With DFT-r2SCAN, we obtain for VGe3O8 (Immm, orthorhombic) a highest spin magnetic moment among all atomic sites of 1.006 Bohr magnetons, a median ħω of optical transitions of 7.457 eV and an E_mix (ref. GeO2 and VO2, both P42/mnm) of 1.381 meV/atom.
Calculations on Sn2HfSc3C2 (P3m1, trigonal) with DFT-r2SCAN yield a mean density of states in a window of roughly ±0.2 eV centred on EF of 0.323 states/eV per atom.
Calculations on Sn4ZrHfBa2O14 (C2, monoclinic) with DFT-HSE06 yield an electron effective mass of 0.44 m0.
With DFT-HSE06, we obtain for a magnesium hexafluorostannate(11-20) slab (R-3, rhombohedral) (8.0-Å-thick slab) an ionization energy of 11.13 eV.
With r2SCAN+SOC, we obtain for the (100) surface of SrPtGa3 (I4mm) (8.7 Å film) a workfunction of 3.84 eV.
Calculations on ZrSc2Mg2 (I4/mmm, tetragonal) with DFT-r2SCAN yield a mean density of states in a window of roughly ±0.2 eV centred on EF of 0.805 states/eV per atom.
Calculations on InMo3Cr2V6 (Immm, orthorhombic) with DFT-HSE06 yield a heat of formation of 0.12 eV per atom.
With r2SCAN+SOC, we obtain for the V_S^{×} defect (site 3 of 4) in Bi5S7 (C2/m, monoclinic) (S-rich case, periodic cell with 36 atoms) (remark: doubtful: it includes the strain energy of another functional's geometry) a formation energy E_f of 1.22 eV.